Simulation summary

DD-PBE0 on HSE06 geometries run on α-quartz SiO2 (P3221, no. 154), Ga(Si)-H(i), charge -1, spin 1/2, about C1 symmetry, nucleus: O with 1 Si at 1.59 Å, 1 H at 1.66 Å and 1 Ga at 1.93 Å, 1.93 Å from the atom with the most spin (remark: this charge is never the stable one; the sign means little, as η is near 1) finished: quadrupole coupling eQVzz/h of ¹⁷O = 3.49 MHz